First-principles data

1. ScAuOSe (P2_1, #4), neutral vacancy on the Sc sublattice (site 2 of 2), 32-site supercell: PBEsol (remark: doubtful) net spin magnetisation per cell 0.330 μ_B, maximum atom-resolved spin moment 0.071 μ_B
2. La3Rh2 intermetallic (R-3, #148), neutral vacancy on the La sublattice (14-fold site), 30-atom supercell, Rh-rich conditions: LDA (remark: doubtful: it includes the strain energy of another functional's geometry) ΔEf 0.4 eV
3. MnAgIn2Se2S2 (Fmm2, #42): MACE-MPA-0 (machine-learned potential) E_form -0.4 eV/atom
4. niobium titanium oxide NbTi3O8 (Cm, #8): GFN1-xTB (tight binding) density of states within about 0.4 eV of the Fermi energy 0.514 states/eV per atom
5. Hf3TaS2Se6 (P2/m, #10), neutral vacancy on the Se sublattice (next to 1 Hf and 2 Ta), 36-site supercell: rVV10 density of states within about 0.4 eV of the Fermi energy 0.276 states/eV per atom
6. HfSiO4 (I41/amd), Ru substituting for Si, 1 in 8: MS-B86bl net spin magnetisation per cell 2 μ_B, maximum atom-resolved spin moment 1.265 μ_B
7. Zn6Se5Te (P31m, #157), neutral vacancy on the Zn sublattice (site 2 of 3), 36-site supercell: PBEsol+D3(BJ) theoretical largest gap near EF 1.259 eV, theoretical energy gap between occupied and unoccupied states 0.000 eV
8. CsMgBi intermetallic (P4/nmm, #129), (100) surface, d_slab = 10.0 Å: HSE12s EA 2.3 eV
9. Sn4S3Se5 (P3m1), I substituting for Se (site 2 of 5), 1 in 15: r²SCAN+D3(BJ) (remark: doubtful) theoretical largest gap near EF 0.764 eV
10. CoSeBr (C2/m, #12): rVV10 E_form -0.5 eV/atom
11. La6SnBi intermetallic (P4/mmm, #123), neutral vacancy on the La sublattice (next to 4 Bi and 8 La), 32-atom cell, chemical potentials of the pure elements: PBEsol ΔEf 1.2 eV
12. Pb2CoTeO6 (C2/m, #12), Cr-on-Co substitution, on 1 of 4 sublattice sites: r²SCAN (remark: doubtful) substitution energy -1.3 eV
13. SrPdAg4 intermetallic (P-6m2, #187), neutral interstitial O, 36-site supercell: SOGGA (remark: doubtful) density of states within about 0.4 eV of the Fermi energy 0.267 states/eV per atom
14. zinc cadmium oxide Zn2CdO3 (Cmc2_1, #36), (110) surface, d_slab = 10.1 Å: LDA+U EA 5.3 eV
15. Ba4P2S (I41/amd), neutral P interstitial, 28-atom cell, from the pure elements: SevenNet-0 (machine-learned potential) ΔEf 0.1 eV
16. Cd2Zn3S2Te3 (R3m, #160), neutral vacancy on the S sublattice (next to 1 Cd and 3 Zn), 30-site supercell: HSE06 theoretical largest gap near EF 1.824 eV, theoretical energy gap between occupied and unoccupied states 1.824 eV
17. Fe3Pd4Ni intermetallic (C2/m, #12), Co-on-Fe substitution (next to 4 Fe and 8 Pd), on 1 of 12 sublattice sites: PBEsol density of states within about 0.4 eV of the Fermi energy 0.875 states/eV per atom, spin polarization P close to the Fermi level -58.02 %, net spin magnetisation per cell 43.08 μ_B, maximum atom-resolved spin moment 3.169 μ_B
18. Sc2TiZn6 intermetallic (P6/mmm, #191), (10-10) surface, d_slab = 6.4 Å: HSE06 (remark: doubtful) spin polarization P close to the Fermi level -53.63 %
19. Pt7Ag5 intermetallic (P2/m, #10), (100) surface, d_slab = 5.9 Å: r²SCAN WF 5.2 eV
20. NbMo5Ir2 intermetallic (P-4m2, #115): r²SCAN density of states within about 0.4 eV of the Fermi energy 1.020 states/eV per atom
21. RuRh5Al6 (Immm), Sn substituting for Al (next to 6 Rh and 2 Ru), 1 in 12: vdW-DF3-opt1 (remark: doubtful: it includes the strain energy of another functional's geometry) substitution energy 2.0 eV
22. tantalum niobium nitride Ta4Nb3N7 (P-6m2, #187): PBEsol Hill-averaged shear modulus GH 259.8 GPa, VRH-averaged elastic modulus E 625.6 GPa, elastic stiffness coefficient c11 677.0 GPa, elastic stiffness coefficient c12 185.1 GPa, elastic stiffness coefficient c13 153.4 GPa
23. yttrium nickel phosphide YNi4P2 (P4_2/mnm, #136), (001) surface, d_slab = 8.9 Å: MVS WF 4.1 eV
24. mercury iodide HgI2, two-dimensional crystal: LDA ionisation energy 6.6 eV
25. Bi3Sb3S4Te5 (P1, #1), two-dimensional crystal, 2 ML: r²SCAN+D3(BJ) (remark: doubtful) ionisation energy 4.8 eV
26. Ca6AuAg intermetallic (I4/mmm, #139), neutral interstitial Ar, 32-atom cell, chemical potentials of the pure elements: PBEsol (remark: doubtful: it relaxed to a cell whose proportions differ from the given one's by over 8%) ΔEf 2.4 eV
27. SmPdZn (P-62m): r²SCAN E_form -0.7 eV/atom
28. MgRuNiGa intermetallic (F-43m, #216): PBEsol lowest optical-branch frequency at the BZ center (negative for an imaginary mode) 186.4 1/cm
29. nickel germanide Ni8Ge (I4/mmm, #139), neutral vacancy on the Ni sublattice (next to 1 Ge and 11 Ni), 27-atom supercell, Ge-rich conditions: PBEsol ΔEf 1.6 eV
30. cesium rhodium nickel sulfide Cs2Rh2NiS4 (Fmmm, #69): r²SCAN (remark: doubtful) E_form -0.9 eV/atom
31. Na2Ta2SeS3 (P3m1, #156): PET-OMAD-S (machine-learned potential) lowest optical-branch frequency at the BZ center (negative for an imaginary mode) 38.71 1/cm
32. TaMo3Se6Te2 (P1): HSE06 density of states within about 0.4 eV of the Fermi energy 0.299 states/eV per atom